DFT results

InAl5P2As4 (space group P1), neutral Al-on-As antisite (site 1 of 4), 24-atom cell by r²SCAN (remark: doubtful: the moment doesn't fit the electron count, so bands are partly filled on this k-mesh) => net spin magnetisation per cell 1.333 Bohr magnetons, maximum local spin moment 0.236 Bohr magnetons
trigonal Sr3VSi2O8 (space group No. 164), neutral vanadium antisite on the Si site, 42-site supercell by r2SCAN+D3(BJ)-ATM => net spin magnetisation per cell 10 Bohr magnetons, maximum local spin moment 2.188 Bohr magnetons
trigonal GaAlTeS (space group No. 156), Bi at the Te position, 1 out of 9 by rVV10 (remark: doubtful: the moment doesn't fit the electron count, so bands are partly filled on this k-mesh) => net spin magnetisation per cell 0.555 Bohr magnetons, maximum local spin moment 0.088 Bohr magnetons
cubic FrAt (space group No. 221), neutral At-site vacancy, 32-site supercell by RS-DDH (remark: doubtful) => net spin magnetisation per cell 1 Bohr magnetons
rhombohedral Ba2BiTaO6 (space group No. 148), Na at the Ba position, 1 out of 6 by vdW-DF2 (remark: doubtful: the moment doesn't fit the electron count, so bands are partly filled on this k-mesh) => net spin magnetisation per cell 0.750 Bohr magnetons, maximum local spin moment 0.121 Bohr magnetons
orthorhombic Nb2FePtSn2 (space group No. 43), Tl at the Sn position, 1 out of 8 by r2SCAN+rVV10 (remark: doubtful: the moment doesn't fit the electron count, so bands are partly filled on this k-mesh) => net spin magnetisation per cell 0.778 Bohr magnetons, maximum local spin moment 1.498 Bohr magnetons
pyrochlore Y2V2O7, In at the vanadium position, 1 out of 8 by HSE => net spin magnetisation per cell 6 Bohr magnetons, maximum local spin moment 0.877 Bohr magnetons
rhombohedral NaAg2InCl6 (space group No. 146), Cd at the In position, Cd doping level: 25% by LDA (remark: doubtful) => net spin magnetisation per cell 0.001 Bohr magnetons, maximum local spin moment 0.000 Bohr magnetons
Hf2WTiO8 (space group C2), S substituting for O (next to 2 Hf and 1 W), 1 in 24 by r²SCAN => net spin magnetisation per cell 5.976 Bohr magnetons
hexagonal CrSi2, neutral Si-site vacancy, 27-site supercell by optB88-vdW (remark: doubtful: the moment doesn't fit the electron count, so bands are partly filled on this k-mesh) => net spin magnetisation per cell 3.178 Bohr magnetons, maximum local spin moment 0.620 Bohr magnetons
monoclinic Tl2CuAsO4 (space group No. 4), neutral Tl-site vacancy (4-fold site), 32-site supercell by AM05 (remark: doubtful) => net spin magnetisation per cell 0.000 Bohr magnetons, maximum local spin moment 0.000 Bohr magnetons
stishovite (SiO2) (space group No. 136), P at the Si position, 1 out of 8 by TASK => net spin magnetisation per cell 1 Bohr magnetons, maximum local spin moment 0.425 Bohr magnetons
Ba2LaRuO6 (space group R-3), Cl substituting for O, 1 in 18 by optB88-vdW (remark: not the ground state) => net spin magnetisation per cell 8 Bohr magnetons, maximum local spin moment 1.799 Bohr magnetons
trigonal ordered Ga0.5Al0.5As (space group No. 156), neutral Al-site vacancy (site 2 of 3), 48-site supercell by GGA-PBEsol (remark: doubtful: the moment doesn't fit the electron count, so bands are partly filled on this k-mesh) => net spin magnetisation per cell 0.575 Bohr magnetons, maximum local spin moment 0.101 Bohr magnetons
Al2SnO5 (space group Cmcm), Sb substituting for Sn, 1 in 6 by r2SCAN+rVV10 => net spin magnetisation per cell 0.999 Bohr magnetons, maximum local spin moment 0.178 Bohr magnetons
Hf5SSe9 (space group P3m1), neutral Cu interstitial, 60-atom cell by HSE06+D3(BJ) (remark: doubtful) => net spin magnetisation per cell 0.500 Bohr magnetons, maximum local spin moment 0.043 Bohr magnetons